First-principles data

Compound; Case; Functional; Remark; F-H distance (additional bond between the two reactants) [Å]; F-H Mayer bond order (additional bond between the two reactants); I-I distance (additional bond between the two reactants) [Å]; I-I Mayer bond order (additional bond between the two reactants); Total Hirshfeld charge on the first reactant's atoms [e]; Net spin population on the first reactant's atoms
the product complex of the gas-phase protolysis RhF5I + HI → RhF4I2 + HF; doublet; ωB97X-D3(BJ); spin-contaminated; 1.41; 0.19; 5.19; 0.14; -0.49; 0.04